First-principles data

crystal	system	method	remark	smallest principal component of the static permittivity tensor	second-largest principal static dielectric constant	static dielectric constant ε$_s$ (largest principal component)
perovskite-phase CaTiO$_3$ with Nd occupying 6 of the Ca sites and Al occupying 6 of the Ti sites in 8 formula units	one SQS realization, stress-free, space group Pm, pseudocubic lattice axes a ≤ b ≤ c, monodomain at 0 K, mechanically clamped	DFT (LDA)	the same calculation in r2SCAN+rVV10 missed its lab check; r2SCAN+rVV10 overestimates undoped CaTiO3's permittivity	20.6	28.5	29.4
a (001) superlattice of perovskite BaTiO3 and BaSnO3	3 and 1 cation planes in turn, stress-free, space group Amm2, pseudocubic axes a ≤ b, single domain at 0 K and fixed strain	DFT (LDA)	the same calculation in r2SCAN+rVV10 missed its lab check; the cell is polar, so this may be a frozen ferroelectric's response; its symmetry isn't settled	28.9	43.6	51.3
rocksalt MgO/ZnO (111) superlattice	P$\bar{3}$m1 symmetry, 2/1 cation layers per period, zero-stress geometry, a ≤ b ≤ c in pseudocubic notation, single-domain state at constant strain and 0 K	DFT (LDA)	not checked against measurements; r2SCAN+rVV10 misses the rise in permittivity seen in real (Be,Mg)O films	11.9	13.8	13.8
SrTiO$_3$/SrZrO$_3$ superlattice (perovskite structure, (001) orientation)	2 and 2 cation planes in turn, stress-free, space group Pmc21, pseudocubic axes a ≤ b, single domain at 0 K and fixed strain	r2SCAN+rVV10 with PBEsol's Born charges and ε∞	this method missed its lab check; the cell is polar, so this may be a frozen ferroelectric's response; omits the quantum motion that keeps real SrTiO3 non-polar	32.4	39.3	49.8
Sr$_5$Sn$_4$O$_{13}$ in the Ruddlesden-Popper structure	zero stress, Cmc2_1, axes of the ideal Ruddlesden-Popper cell with a ≤ b, single-domain, 0 K, clamped strain	DFT (LDA)	not checked against measurements	14.2	14.7	17.7
perovskite-phase BaTiO$_3$ with Ca occupying 1 of the Ba sites and Zr occupying 1 of the Ti sites in 8 formula units	one quasi-random atomic arrangement, lattice vectors frozen at their stress-free values, symmetry R3m, pseudo-cubic axes a, b, c from shortest to longest, one domain at 0 K	r2SCAN+rVV10 with PBEsol's Born charges and ε∞	this method missed its lab check; the cell is polar, so this may be a frozen ferroelectric's response	30.2	59.1	59.1
rutile TiO$_2$ with 2 Ti replaced by Mg and 4 by Sb in a supercell of 12 formula units	lowest arrangement found, stress-free, space group Pmmn, the ideal rutile cell's axes a ≤ b, single domain at 0 K and fixed strain	DFT-PBEsol	the same calculation in r2SCAN+rVV10 missed its lab check; undoped rutile TiO2 comes out much too soft	22.5	39.0	48.7
SrTiO$_3$/CaTiO$_3$ superlattice (perovskite structure, (001) orientation)	3 and 1 cation planes in turn, stress-free, space group Pmc21, pseudocubic axes a ≤ b, single domain at 0 K and fixed strain	DFT (LDA)	the same calculation in r2SCAN+rVV10 missed its lab check; functionals disagree over twofold along one direction; the cell is polar, so this may be a frozen ferroelectric's response; omits the quantum motion that keeps real SrTiO3 non-polar	138	141	248
indium- and molybdenum-doped TiO$_2$ anatase (2 In and 1 Mo in place of titanium in 16 formula units)	lowest-energy configuration found, relaxed to zero stress, space group C2, parent anatase axes with a ≤ b, single domain at 0 K and constant strain	r2SCAN+rVV10 with PBEsol's Born charges and ε∞	this method missed its lab check; functionals disagree over twofold along one direction; functionals disagree on whether it's polar; the cell is polar, so this may be a frozen ferroelectric's response	23.6	60.2	65.5
perovskite SrTiO3 with 2 Pb for Sr in 8 formula units	one quasi-random cell, stress-free, space group Pm, pseudocubic axes a ≤ b ≤ c, single domain at 0 K and fixed strain	r2SCAN+rVV10 with PBEsol's Born charges and ε∞	this method missed its lab check; a very soft mode makes the permittivity uncertain along one axis; the cell is polar, so this may be a frozen ferroelectric's response; omits the quantum motion that keeps real SrTiO3 non-polar	80.4	288	1340
vanadium- and lithium-doped TiO$_2$ anatase (3 V and 1 Li in place of titanium in 16 formula units)	lowest-energy configuration found, relaxed to zero stress, space group P1, parent anatase axes with a ≤ b, single domain at 0 K and constant strain	DFT-PBEsol	the same calculation in r2SCAN+rVV10 missed its lab check; the cell is polar, so this may be a frozen ferroelectric's response	25.8	69.6	83.9
perovskite SrZrO3 with 2 Nb for Zr and 1 Sr vacancy in 8 formula units	lowest arrangement found, stress-free, space group P1, pseudocubic axes a ≤ b ≤ c, single domain at 0 K and fixed strain	DFT (LDA)	the same calculation in r2SCAN+rVV10 missed its lab check; the cell is polar, so this may be a frozen ferroelectric's response	39.6	48.8	51.0
SrZrO$_3$/BaZrO$_3$ superlattice (perovskite structure, (111) orientation)	3 + 1 cation monolayers per repeat, unstressed cell, P21, pseudocubic axes (a ≤ b ≤ c), single domain, 0 K, clamped (fixed strain)	r2SCAN+rVV10 with PBEsol's Born charges and ε∞	not checked against measurements; the cell is polar, so this may be a frozen ferroelectric's response	32.8	37.6	40.0
rutile TiO$_2$ with 1 Ti replaced by Y and 1 interstitial lithium in a supercell of 16 formula units	stress-free P1 phase, most stable arrangement tested, ideal rutile frame with a ≤ b, single-domain state at fixed strain and 0 K	DFT-PBEsol	the same calculation in r2SCAN+rVV10 missed its lab check; the rutile cell can't hold a distortion that may lower it; undoped rutile TiO2 comes out much too soft	114	118	271
perovskite polymorph of GdScO$_3$	single-domain Pnma film, (110) epitaxy, isotropic in-plane strain +2%, pseudocubic b ≥ a, lattice vectors held fixed, 0 K	r2SCAN+rVV10 with PBEsol's Born charges and ε∞	not checked against measurements	21.0	23.9	28.7